DFT results

## BiBa2As [Cmcm]
r2SCAN+rVV10 results
interband contribution to ε_2 at 0.5 eV: 4.2
interband contribution to ε_2 at 0.75 eV: 5.8
interband contribution to ε_2 at 1 eV: 4.9
interband contribution to ε_2 at 1.25 eV: 4.3
interband contribution to ε_2 at 1.5 eV: 5.0
interband contribution to ε_2 at 2 eV: 5.8

## SnGaAu [P-1]
DFT (r2SCAN) results
interband contribution to ε_2 at 0.5 eV: 46
interband contribution to ε_2 at 0.75 eV: 49
interband contribution to ε_2 at 1 eV: 51
interband contribution to ε_2 at 1.25 eV: 45
interband contribution to ε_2 at 1.5 eV: 43
interband contribution to ε_2 at 2 eV: 35

## In4AgMg5 [P4/mmm]
DFT (r2SCAN) results
interband contribution to ε_2 at 0.5 eV: 90
interband contribution to ε_2 at 0.75 eV: 42
interband contribution to ε_2 at 1 eV: 42
interband contribution to ε_2 at 1.25 eV: 45
interband contribution to ε_2 at 1.5 eV: 26
interband contribution to ε_2 at 2 eV: 14

## Ag2RhIn [P4/mmm]
DFT (r2SCAN) results
interband contribution to ε_2 at 3 eV: 15
interband contribution to ε_2 at 5 eV: 6.0

## Co2PtSe4 [Fd-3m]
DFT (r2SCAN) results
interband contribution to ε_2 at 0.5 eV: 48
interband contribution to ε_2 at 0.75 eV: 26
interband contribution to ε_2 at 1 eV: 11
interband contribution to ε_2 at 1.25 eV: 19
interband contribution to ε_2 at 1.5 eV: 18
interband contribution to ε_2 at 2 eV: 19

## AlZnPtRh [F-43m]
DFT (r2SCAN) results
interband contribution to ε_2 at 0.5 eV: 28
interband contribution to ε_2 at 0.75 eV: 25
interband contribution to ε_2 at 1 eV: 20
interband contribution to ε_2 at 1.25 eV: 17
interband contribution to ε_2 at 1.5 eV: 16
interband contribution to ε_2 at 2 eV: 15

## ZnVZr2N [P4/mmm]
DFT (r2SCAN) results
interband contribution to ε_2 at 3 eV: 15
interband contribution to ε_2 at 5 eV: 7.6

## La4CO2S [P2/m]
DFT (r2SCAN) results
interband contribution to ε_2 at 3 eV: 2.7
interband contribution to ε_2 at 5 eV: 4.2

## AuRhLa [Pmma]
DFT (r2SCAN) results
interband contribution to ε_2 at 3 eV: 14
interband contribution to ε_2 at 5 eV: 7.3

## Rh2AgZn3 [P4/mmm]
DFT (r2SCAN) results
interband contribution to ε_2 at 0.5 eV: 30
interband contribution to ε_2 at 0.75 eV: 27
interband contribution to ε_2 at 1 eV: 27
interband contribution to ε_2 at 1.25 eV: 25
interband contribution to ε_2 at 1.5 eV: 21
interband contribution to ε_2 at 2 eV: 20

## InZn5Rh6 [Immm]
DFT (r2SCAN) results
interband contribution to ε_2 at 0.5 eV: 28
interband contribution to ε_2 at 0.75 eV: 16
interband contribution to ε_2 at 1 eV: 14
interband contribution to ε_2 at 1.25 eV: 11
interband contribution to ε_2 at 1.5 eV: 9.7
interband contribution to ε_2 at 2 eV: 14

## SnGaPdIrSr [P4/nmm]
DFT (r2SCAN) results
interband contribution to ε_2 at 0.5 eV: 71
interband contribution to ε_2 at 0.75 eV: 37
interband contribution to ε_2 at 1 eV: 31
interband contribution to ε_2 at 1.25 eV: 25
interband contribution to ε_2 at 1.5 eV: 20
interband contribution to ε_2 at 2 eV: 13

## Sc3AgN [P4/mbm]
DFT (r2SCAN) results
interband contribution to ε_2 at 0.5 eV: 29
interband contribution to ε_2 at 0.75 eV: 27
interband contribution to ε_2 at 1 eV: 20
interband contribution to ε_2 at 1.25 eV: 17
interband contribution to ε_2 at 1.5 eV: 11
interband contribution to ε_2 at 2 eV: 13

## Ga3Au4Ba2Si [P-4m2]
DFT (r2SCAN) results
interband contribution to ε_2 at 0.5 eV: 62
interband contribution to ε_2 at 0.75 eV: 41
interband contribution to ε_2 at 1 eV: 42
interband contribution to ε_2 at 1.25 eV: 28
interband contribution to ε_2 at 1.5 eV: 26
interband contribution to ε_2 at 2 eV: 22

## Ga8In3Ca3 [Immm]
DFT (r2SCAN) results
interband contribution to ε_2 at 3 eV: 19
interband contribution to ε_2 at 5 eV: 4.5

## Mo6NdS8 [R-3]
DFT (r2SCAN) results
interband contribution to ε_2 at 0.5 eV: 6.7
interband contribution to ε_2 at 0.75 eV: 3.0
interband contribution to ε_2 at 1 eV: 2.4
interband contribution to ε_2 at 1.25 eV: 1.6
interband contribution to ε_2 at 1.5 eV: 5.3
interband contribution to ε_2 at 2 eV: 13